{"compound": "GaN (gallium nitride)", "system": "fluorine-phosphorus pair (Fᵢ–P_N), charge -1, atom: P with 4 Ga at 2.15 to 2.25 Å and 1 F at 2.37 Å, part of the defect", "method": "r²SCAN", "net Bader charge on P in the ground state [e]": -0.97}
{"compound": "cubic Mo (molybdenum)", "space_group": "Im3̄m, no. 229", "system": "vacancy-trapped phosphorus, P coordinated by 14 Mo", "method": "r²SCAN", "net Bader charge of phosphorus [e]": -1.01, "P Bader volume [Å3]": 16.8}
{"compound": "zinc-blende GaP", "space_group": "F-43m", "system": "interstitial H, charge +1", "method": "r²SCAN", "Bader charge of one P atom 1.4 Å from the defect center [e]": -0.08, "Bader charge of one Ga atom 1.9 Å from the defect center [e]": 0.78, "q_Bader(Ga) averaged over 3 atoms 3.0 Å from the defect center [e]": 0.80, "q_Bader(P) averaged over 3 atoms 3.1 Å from the defect center [e]": -0.79, "q_Bader(P) averaged over 6 atoms 4.0 Å from the defect center [e]": -0.79, "q_Bader(Ga) averaged over 3 atoms 4.1 Å from the defect center [e]": 0.80}
{"compound": "zinc-blende InP", "space_group": "F-43m", "system": "Cl on P's site, charge +2, atom: P with 4 In at 2.51 to 2.59 Å, 4.2 Å from the defect", "method": "r²SCAN", "net Bader charge on P in the ground state [e]": -0.81, "change in P Bader charge relative to the perfect crystal [e]": 0.01}
{"compound": "hexagonal Ru (ruthenium)", "space_group": "P6₃/mmc, no. 194", "system": "cleavage fracture on a (0001) plane decorated with P_Ru substitutional defects, phosphorus sheet concentration 3.95/nm², equivalent to 1 in every 4 primitive planar cells, neutral supercell, to be split at an interlayer distance of 2.13 Å, P in the still intact crystal", "method": "r²SCAN", "net Bader charge of phosphorus [e]": -0.25, "minimum P-Ru distance [Å]": 2.489, "out-of-plane expansion at the sheet [Å]": -0.05}
{"compound": "AlN (aluminum nitride)", "system": "phosphorus-on-aluminum substitution (PAl), charge -2, atom: P with 2 N at 1.84 to 1.85 Å and 2 Al at 2.54 Å, part of the defect", "method": "r²SCAN", "net Bader charge on P in the ground state [e]": 0.45}
{"compound": "cubic GaAs (gallium arsenide)", "space_group": "F4̄3m, no. 216", "system": "As-site P at the (111) ISF, q = 0", "method": "r²SCAN (VASP)", "QTAIM charge of P in the site adjacent to the fault plane [e]": -0.8, "d_min(P–Ga) at the site closest to the fault plane [Å]": 2.396, "off-center displacement of P at the site closest to the fault plane [Å]": 0.00, "Bader charge of P far from the fault [e]": -0.8, "shortest nearest-neighbour distance d(P–Ga) at a site remote from the fault [Å]": 2.393, "off-center displacement of P far from the fault [Å]": 0.00}
{"compound": "hexagonal SiC (silicon carbide)", "space_group": "P6₃mc, no. 186", "system": "phosphorus occupying the silicon site at a single Shockley fault with (4,2) stacking on the (0001) plane, 6H polytype, Zhdanov notation read towards the Si face, charge state +1", "method": "r²SCAN", "QTAIM charge of P in the site adjacent to the fault plane [e]": 2.50, "d_min(P–X) at the site nearest the fault plane, X = any neighboring atom [Å]": 1.822, "Bader charge of P far from the fault [e]": 2.53, "shortest interatomic distance to P at a site far from the fault [Å]": 1.82}
{"compound": "cubic Cu (copper)", "space_group": "Fm3̄m, no. 225", "system": "cleavage fracture on a (111) plane decorated with P_Cu substitutional defects, P at the cleaved surface after relaxation, P areal density 4.52 nm⁻², i.e. 1 per 4 in-plane primitive cells, uncharged cell, interlayer spacing 2.06 Å at the cut", "method": "r²SCAN", "net Bader charge of phosphorus [e]": -0.58, "minimum P-Cu distance [Å]": 2.525, "height of phosphorus relative to the outermost substrate atom [Å]": 0.02}
{"compound": "orthorhombic NiSi (nickel monosilicide)", "space_group": "Pnma, no. 62", "system": "migration of the phosphorus interstitial, at rest P takes a site of Ni and pushes that atom out, at the highest saddle for diffusion within the (001) plane, P next to 4 Ni and 2 Si, host Ni displaced off the lattice sites", "method": "r²SCAN", "net Bader charge of phosphorus [e]": -1.05, "P Bader volume [Å3]": 15.2}